| crystal | case | method | remark | result |
|---|---|---|---|---|
| amorphous In-Ga oxide (In:Ga = 1:5) | Ga atom (bonded to 4 O; 2.96 Å from the defect) at an O vacancy holding one H (charge -1; as H on metal; the missing O was bonded to 1 In and 2 Ga; nearest metals Ga at 1.7 Å, In at 1.9 Å, Ga at 2.1 Å, Ga at 3.1 Å and Ga at 3.6 Å) | HSE06 on r2SCAN geometries | such values missed their lab check; a learned potential made the glass; metals trap two of the electrons, and in HSE06 such forms are almost never as stable as charge +1; the sign means little, as η is near 1 | gallium-71 quadrupolar coupling C_Q 15.8 MHz |
| amorphous Ga-Zn-O with Ga:Zn = 5:1 | Ga atom (bonded to 5 O; 3.70 Å from the defect) at an O vacancy holding two H (charge 0; as two H on metals; the missing O was bonded to 3 Ga; nearest metals Ga at 1.7 Å, Ga at 1.9 Å, Ga at 2.1 Å, Zn at 2.9 Å and Ga at 3.0 Å) | DFT-r2SCAN | such values missed their lab check; a learned potential made the glass | gallium-71 quadrupolar coupling C_Q -16.1 MHz; η<sub>Q</sub> 0.65 |